DFT results

crystal, case, method, shortest N_ads–Re_surf bond distance [angstrom]
NH2 adsorption complex on clean Re(0001), 0.95 intact molecules per nm², RPBE, 2.17